V3CrMn (Cmcm) was studied in r2SCAN, where its E_form equals -0.09 eV per atom.